transition-state theory on ωB97M-V//r²SCAN+rVV10 run on HfF₄ (100), ligand transfer F* + B(CH3)3 → CH3* + BF(CH3)2, which hands CH3 to a top Hf atom (originally bonded to 6 F), simulation cell with a 1.52 nm² cross-section parallel to the surface (remark: r2SCAN+rVV10 missed its lab check on barriers; the products lie above the transition state) finished: log10 of the rate per empty site in s⁻¹ for gas-phase reactant at 1 Torr crossing the barrier at 150 °C = -2.0, log10 of the rate per empty site in s⁻¹ for gas-phase reactant at 1 Torr crossing the barrier at 250 °C = -1.8, log10 of the rate per empty site in s⁻¹ for gas-phase reactant at 1 Torr crossing the barrier at 350 °C = -1.6, base-10 logarithm of the forward rate constant in s⁻¹ at 150 °C, with the adsorbed state as the initial state = 5.6, base-10 logarithm of the forward rate constant in s⁻¹ at 250 °C, with the adsorbed state as the initial state = 6.6, base-10 logarithm of the forward rate constant in s⁻¹ at 350 °C, with the adsorbed state as the initial state = 7.3
r²SCAN + SOC run on TiRh3 (Pm-3m), r2SCAN structure finished: G/A (ballistic) across (001) = 1.05 ×10¹⁵ S/m², G/A (ballistic) across (110) = 1.03 ×10¹⁵ S/m², G/A (ballistic) across (111) = 1.06 ×10¹⁵ S/m²
r²SCAN-D4//PBE0-D3(BJ) run on gas-phase reaction Zr(NHtBu)4 → Zr(NH2)(NHtBu)3 + Me2C=CH2 (remark: not checked against measurements) finished: enthalpy of activation at 298 K (one step) = 262.0 kJ mol⁻¹
rev-vdW-DF2 run on CH₃NH(a) → CH₂NH(a) + H(a) on the Al-terminated (110) face of Al₃Ta finished: C-H separation at the saddle point for the dissociating bond = 1.53 Å, magnitude of the imaginary frequency at the transition state in the rigid-slab approximation = 916 cm-1, net Bader charge of the adsorbate at the transition state = -1.66 e, zero-point vibrational energy correction to the forward reaction barrier = -0.18 eV
transition-state theory on optB88-vdW//r²SCAN+rVV10 run on clean Ru(0001) surface, tetraisopropoxohafnium adsorbed on a full inhibitor layer of butanethiol (bound by BuSH → C4H9S* + ½ H2; 5.7 per nm²), in-plane cell area 1.57 nm², pressure of the gas 10 Pa (remark: not checked against measurements; with estimated vibrations) finished: log10 of the fractional coverage of physisorbed or chemisorbed intact molecules in equilibrium with the gas at 250 °C, not counting reactions = -6.1
rev-vdW-DF2 run on adsorbed CH₃NCCH₂ on the Ru/Si-terminated (110) surface of CsCl-type RuSi finished: shortest C-Ru distance (adsorbate C, surface Ru) = 2.28 Å, shortest C-Si distance (adsorbate C, surface Si) = 1.88 Å, shortest N-Si distance (adsorbate N, surface Si) = 1.83 Å, shortest N-Ru distance (adsorbate N, surface Ru) = 2.26 Å, maximum C–H bond distance in the adsorbate = 1.10 Å, adsorbate C–C bond length = 1.40 Å
r²SCAN+rVV10 run on isolated slab with 5 metal-atom layers built from bulk P21/c ZrO₂ in the (111) orientation, per face and per 49 Å² cell: 2 O exchanged, each for 2 F (remark: not checked against measurements; the k-mesh can miss a band edge) finished: electron affinity E_vac − E_C (bulk E_C, avg. of both faces) = 4.32 eV
HSE06-D3//r²SCAN+rVV10 run on In(acac)3 adsorbed on bare β-Ga2O3(010), coverage 0.49 × 10¹⁴ cm⁻², molecular state (remark: not checked against measurements; partly dissociated, with a bond stretched by over 18%; the surface is metastable, as it has a lower form) finished: binding energy to the surface (negative if bound) = -5.68 eV
rev-vdW-DF2//r²SCAN+rVV10 run on AlMe2(OiPr) adsorbed on dried amorphous SiO2, with strained, exposed Si and 1.4 free OH per nm², coverage 0.69 × 10¹⁴ cm⁻², molecular state (remark: the same calculation in r2SCAN+rVV10 missed its lab check; one small patch, and a learned potential made the glass; counts from the monomer, though the vapour can be largely dimers; the surface is metastable, as it has a lower form; at best metastable, as a reacted form is lower in r2SCAN+rVV10) finished: binding energy to the surface (negative if bound) = -2.07 eV
DFT (r2SCAN) run on Pt (#225), Pt-site Cd at the (111) ISF (remark: not checked against measurements) finished: segregation energy at the site closest to the fault plane (negative = bound) = -0.110 eV
r²SCAN+rVV10 run on Ca-substituted perovskite SrHfO₃ (4 Ca on Sr sites per 8 formula units), one SQS supercell, lattice and ions fully relaxed (remark: not checked against measurements; the perovskite cell's tilts and polarity may come from its cation order) finished: excess energy over a mechanical mixture of 0.5 perovskite SrHfO₃ and 0.5 perovskite CaHfO₃ = 60.1 meV per formula unit
r²SCAN+rVV10 run on p(2×2)-O/Ir(111) (0.25 ML, fcc hollow), surface O atom (bonded to 3 Ir, and to Zr of the adsorbate; 0.2 Å above the adsorbate-free surface's top heavy atom) beside intact adsorbed ZrCp(NMe2)3, surface concentration Γ = 0.98 nm⁻² finished: smallest bonded O–Ir distance = 2.12 Å, largest bond length d(O–Ir) = 2.15 Å, d(O–Zr_ads) = 2.29 Å
r²SCAN+rVV10//rev-vdW-DF2 run on the reaction WO2Cl2(g) + 5/2 Si2H6(g) → WSi2(s) + SiCl2(g) + 2 SiO(g) + 15/2 H2(g) (remark: this method missed its lab check, putting depositions too far uphill) finished: reaction energy without zero-point or thermal corrections = 2.49 eV, reaction free energy at 200 °C with each gas at 1 bar = -1.66 eV, reaction free energy at 300 °C with each gas at 1 bar = -2.45 eV, reaction free energy at 400 °C with each gas at 1 bar = -3.23 eV
hybrid DFT (HSE06) run on zinc-blende BN, substitutional aluminum impurity at the boron site (Al_B), atoms exchanged with reservoirs of the pure elements (remark: not checked against measurements) finished: ΔH_f (E_F = E_VBM + E_g/2) = 2.37 eV, equilibrium charge state for a mid-gap Fermi level = 0.00 e, formation energy E_f of the defect with charge 0 for a Fermi level at the top of the valence band = 2.37 eV
ωB97M-V//ωB97X-D3(BJ) run on gas-phase dissociation BCl(OMe)⁻ → B(OMe) + Cl⁻ (remark: not checked against measurements) finished: dissociation energy at 0 K = 0.45 eV
BEEF-vdW on rescaled rev-vdW-DF2 geometries run on Ta substituting for one Si atom at a depth of 1.5 Å in Si-terminated CoSi₂(111) (remark: the same calculation in rev-vdW-DF2 missed its lab check on pure metals; the thin clean slab is slightly more stable with its upper planes slid) finished: substitution energy E_sub (Ta on the Si site, elemental solid reference states) = 0.58 eV, ΔE_seg (this site minus the equivalent site at 6.1 Å depth) = 0.01 eV
ωB97M-V//ωB97X-D3(BJ) run on gas-phase reaction HfCl4 + SiH3OH → Hf(OSiH3)Cl3 + HCl, second reactant: a molecular model of a lone silanol, in its smallest model; surface modeled: silica (remark: not checked against measurements) finished: ΔH_r(T = 298 K) = -16.1 kJ mol⁻¹, Gibbs free energy change for the reaction at 100 °C and 1 bar = -16.6 kJ mol⁻¹, Gibbs free energy change for the reaction at 200 °C and 1 bar = -15.9 kJ mol⁻¹, Gibbs free energy change for the reaction at 300 °C and 1 bar = -15.1 kJ mol⁻¹, Gibbs free energy change for the reaction at 400 °C and 1 bar = -14.4 kJ mol⁻¹
DFT (r2SCAN) run on Si (#227), tin replacing silicon at the Frank partial dislocation bordering an inserted extra plane, Burgers vector 1/3⟨111⟩, line along ⟨110⟩, fault plane (111), core structure: 5/7 ring, with every atom fourfold, one defect per 15.4 Å of line (remark: this method missed its lab check) finished: defect–dislocation interaction energy, attraction counted as positive, Fermi energy 0.16 eV above the valence band edge = 0.68 eV, defect–dislocation interaction energy, attraction counted as positive, Fermi energy 0.42 eV above the valence band edge = 0.68 eV
ωB97M-V//ωB97X-D3(BJ) run on the gas-phase dissociation SiHFI2⁻ → SiFI2 + H⁻ (remark: not checked against measurements) finished: dissociation energy at 0 K = 4.12 eV
B2GP-PLYP-D3(BJ)//ωB97X-D3(BJ) run on electron-impact dissociative attachment of PH₂(NCO) gas forming PH(NCO) and H⁻ (remark: not checked against measurements) finished: thermodynamic threshold energy at 0 K = 2.63 eV
CCSD(T)//ωB97X-D3(BJ) run on PO₂Br → POBr + O (gas phase) (remark: not checked against measurements) finished: BDE at 0 K = 4.87 eV
PBE0-D3(BJ)//ωB97X-D3(BJ) run on gas-phase dissociative ionization e⁻ + TaO(OMe) → TaO⁺ + OCH3 + 2 e⁻ (remark: not checked against measurements) finished: thermodynamic threshold energy at 0 K = 12.37 eV
scalar-relativistic r²SCAN run on isolated neutral Sc–Pb diatomic system, lowest electronic state found, relative to the separated-atom limit (remark: not checked against measurements) finished: interaction energy at a separation of 0.7 Å = 762.1 eV, interaction energy at a separation of 0.8 Å = 461.7 eV, interaction energy at a separation of 0.9 Å = 292.2 eV
r²SCAN + SOC + Boltzmann transport with a constant mean free path run on Bi3Se4 (R-3m), r2SCAN structure (remark: not checked against measurements; without dispersion, so weakly bound layers or chains may lie too far apart) finished: transverse Lorentz-force magnetoresistance Δρ/ρ (mean over three axes, B × MFP = 100 T nm) = 1.2 %, transverse Lorentz-force magnetoresistance Δρ/ρ (mean over three axes, B × MFP = 1000 T nm) = 41 %, orbital magnetoresistance with field parallel to current (average of three axes, B times mean free path = 100 T nm) = 0.71 %, orbital magnetoresistance with field parallel to current (average of three axes, B times mean free path = 1000 T nm) = 20 %
r²SCAN-D4//ωB97X-D3(BJ) run on gas-phase dissociative ionization e⁻ + Ta(NMe2)3 → Ta(NMe2)2 + NMe2⁺ + 2 e⁻ (remark: not checked against measurements; a ground state's spin is unsure; the ion is taken intact, though it has a lower isomer) finished: thermodynamic threshold energy at 0 K = 12.27 eV
DFT (r2SCAN) run on 3C-SiC (F-43m) with Ga on 6.25% of the C sites (3.0×10²¹ cm⁻³), periodic array of neutral dopants, at the undoped r2SCAN lattice, no spin-orbit coupling (remark: not checked against measurements; its carriers are neither clearly free nor bound; the valence band edge is ill-defined) finished: computed mean energy of the second-lowest impurity band in the gap (above the valence band edge) = 1.00 eV, computed bottom of the second-lowest impurity band in the gap (above the valence band edge) = 0.62 eV, computed top of the second-lowest impurity band in the gap (above the valence band edge) = 1.37 eV, filling of the second-lowest impurity band in the gap = 76 %, share on Ga of the second-lowest impurity band in the gap = 30 %, share on Ga's neighbors of the second-lowest impurity band in the gap = 24 %
hybrid DFT (HSE06) run on O monovacancy close to the am-Al₂O₃/beta-Ga₂O₃(2̄01) heterointerface, 3.4 Å deep in the a-Al₂O₃ layer measured from interface 2, bonded to 3 Al (remark: one site in one model) finished: M_tot (spin) for charge state +1 = 1 Bohr magnetons, minimum Al–Al distance across the vacancy (q = +1) = 3.19 Å, max. Hirshfeld spin per atom (Al, q = +1) = 0.36 Bohr magnetons
ωB97M-V/SMD//B3LYP-D4 run on second transition state in the aqueous oxidation of the Ge-Ge bond of GeH(GeH3)(OH)-GeH3 (a cluster model of germanium) by H2O2, 3 further explicit waters, etchant at 1 mol/L, multistep oxidation; at this point: Ge-O forms, Ge-Ge breaks and O-O breaks finished: Ge-Ge Wiberg bond order (bond to the leaving group) = 0.75, intrinsic atomic orbital partial charge on the central germanium atom = 0.68 e, net atomic charge of the leaving Ge from IAO population analysis = 0.26 e
scalar-relativistic r²SCAN run on an isolated pair of neutral Br and Tl atoms, lowest electronic state found finished: highest occupied molecular orbital energy at a separation of 0.8 Å = -2.55 eV, highest occupied molecular orbital energy at a separation of 0.9 Å = -2.86 eV, highest occupied molecular orbital energy at a separation of 1 Å = -3.15 eV, highest occupied molecular orbital energy at a separation of 1.1 Å = -3.43 eV, highest occupied molecular orbital energy at a separation of 1.2 Å = -3.66 eV, highest occupied molecular orbital energy at a separation of 1.3 Å = -3.87 eV
HISS run on monoclinic HfO2 (#14), technetium-on-hafnium substitution, M_tot = 2 μ_B at q = +1, M_tot = 3 μ_B at q = 0 finished: mass-weighted lattice relaxation ΔQ between the +1 and 0 charge states = 3.59 amu^½ Å, maximum ionic displacement between the +1 and 0 charge states = 0.38 Å
hybrid DFT (HSE06) run on polar orthorhombic (Pca21) ZrO2 with Y on 6.25% of the cation sites, compensating vacancies on 1.56% of the O sites and uncompensated vacancies on 3.12% of the O sites, stress-free, one quasi-random Zr30Y2O61 cell (remark: not checked against measurements) finished: lattice constant a = 5.265 Å, cell length b = 5.068 Å, unit-cell parameter c = 5.100 Å
PBE0-D3(BJ)//ωB97X-D3(BJ) run on gas-phase dissociative ionization e⁻ + PMe → P⁺ + CH3 + 2 e⁻ (remark: not checked against measurements) finished: thermodynamic threshold energy at 0 K = 13.33 eV